Computed values

- sinoite (Si₂N₂O), Cr_Si center, charge -1, spin 3/2, about C1 symmetry, nucleus: Cr with 1 O at 1.84 Å and 3 N at 1.91 to 1.92 Å, part of the defect and with the most spin: r²SCAN on HSE06 geometries (remark: transition-metal guests' couplings missed their lab check; the orbital term is left out, and may be large; in a test radical the isotropic part was over 25% off the all-electron value) isotropic ⁵³Cr hyperfine coupling constant 20.5 MHz, anisotropic hyperfine constant b of ⁵³Cr (A∥ = a + 2b) -3.06 MHz